Compound	Space group	System	experiment	Functional	Remark	Result
Ga₂SbAs	Pmm2, orthorhombic	under biaxial strain of +2% in the (001) plane	unstrained GaAs0.5Sb0.5 (alloy, F-43m): band gap = 0.81 eV	DFT (PBE)	-	calculated electronic band gap 0.0 eV
ZrCrN₂	P3̄m1, trigonal	-	-	MACE-MPA-0 (machine-learned potential)	not the ground state	atomic volume 11 Å3/atom
AlHf₂VO₈	I4̄, tetragonal	-	-	DFT (PBEsol)	-	electron effective mass m* 2.81 mₑ
Mo₂SSe₃	-	sheet, biaxial in-plane strain ε = -0.75%	-	r2SCAN meta-GGA	-	mean nearest-neighbour distance 2.463 Å; thickness excluding van der Waals radii 3.381 Å; min. Mo–1NN distance 2.399 Å; maximum distance from Mo to its first-shell neighbors 2.535 Å
KSr₂AsCl₂	P6̄m2, hexagonal	-	-	DFT (PBEsol)	-	atomic volume 31 Å3/atom
InGa₃Te₄	P3m1, trigonal	under biaxial strain of +2% in the (0001) plane	-	PBE+D3(BJ)	-	density of states within about 0.2 eV of the Fermi energy 0.022 states/eV per atom; strain energy Es 5.662 meV atom⁻¹; half-trace of the in-plane stress tensor (compression negative) 1.438 GPa
TiHfMoSi₆	P2, monoclinic	-	-	r2SCAN meta-GGA	-	heat of formation -0.5 eV atom⁻¹
HfTi₇Si₇Ge	Pm, monoclinic	-	-	r2SCAN meta-GGA	-	density of states within about 0.4 eV of the Fermi energy 0.364 states/eV per atom
Cu2Cr3O7	P21/m	-	-	PBE+U	-	net spin moment 0.5 μB per atom
SiGe	Pmc2₁, orthorhombic	-	-	DFT (PBE)	-	a 3.969 Å; length of lattice vector b 5.604 Å; unit-cell parameter c 11.92 Å; mass per unit volume 3.786 g/cm^3; mean nearest-neighbour distance 2.404 Å; min. NN distance for Si 2.375 Å
GaAl4P4As	R3m	at 2 GPa	-	DFT (PBEsol)	-	hole effective mass (harmonic mean over directions) 0.329 mₑ
W₃VGeSi₇	Cm, monoclinic	-	-	r2SCAN meta-GGA	-	avg. NN distance at the V site (10 neighbors) 2.596 Å